DFT (r2SCAN) run on Cu₄Rh (space group I4/m) finished: B_0 = 182 GPa